Formula  Functional  Valence-band offset (BaSrTi2O6 minus Cs2O) [eV]  Conduction-band offset (BaSrTi2O6 minus Cs2O) [eV]
tetragonal BST50(110) [perovskite (100)]/rhombohedral cesium oxide (10-14)  r²SCAN+rVV10 with HSE06 band edges  -1.11  -0.07